{"compound": "InGaPSb", "space_group": "P21/m", "system": "on the lattice of InAlPSb", "method": "r2SCAN", "min. optical phonon freq. at Γ (imag. as negative) [cm-1]": 28.05}
{"compound": "InAl5As6", "space_group": "C222", "method": "PET-OMat-S+D3(BJ) (machine-learned potential)", "elastic Debye temperature θD [K]": 347.8}
{"compound": "BeZn4SeTe4", "space_group": "Imm2", "system": "-1.5% biaxial strain in the (001) plane", "method": "r2SCAN", "unit-cell edge length a [Å]": 4.128, "b-axis length [Å]": 20.77, "lattice parameter c [Å]": 5.997, "ρ [g/cm³]": 5.552, "⟨dNN⟩ [Å]": 2.501, "distance from tellurium to the closest atom in its first coordination shell [Å]": 2.448}
{"compound": "Na2ZnO2", "space_group": "I4/mmm", "method": "PBEsol", "remark": "without LO-TO splitting", "highest Γ-point phonon frequency [cm-1]": 761}
{"compound": "PbGe8Si3", "space_group": "P3m1", "system": "+1.5% shear strain between [1-100] and [11-20]", "method": "HISS", "calculated smallest direct gap [eV]": 0.151}
{"compound": "Cd3HgSe2STe", "space_group": "Cm", "method": "LDA", "enthalpy of formation [eV/atom]": -0.4}
{"compound": "orthorhombic ZnGeN2", "system": "+2.25% biaxial strain in the (001) plane", "method": "r2SCAN", "maximum first-shell bond length around germanium [Å]": 1.888, "strain perpendicular to the (001) plane [%]": -1.086}
{"compound": "Rb2TeO4", "space_group": "I4/mmm", "method": "LDA", "remark": "doubtful: it includes the strain energy of another functional's geometry", "enthalpy of formation [eV/atom]": -1.7}
{"compound": "NaTlCaS2", "space_group": "C2/m", "method": "r2SCAN", "calculated smallest direct gap [eV]": 2.562}
{"compound": "MgSbAs", "space_group": "Pna21", "method": "MS2", "volume per atom [Å3/atom]": 31}
{"compound": "GaAl4As3Bi2", "space_group": "R3m", "method": "HSE06", "remark": "doubtful: the gap is so narrow that the bands may be inverted", "hole conductivity effective mass (directional harmonic mean) [mₑ]": 0.079}
{"compound": "SrMg2P2", "space_group": "P-3m1", "system": "+2.4% uniaxial strain along [0001], other dimensions held", "method": "HSE06", "calculated smallest direct gap [eV]": 2.785}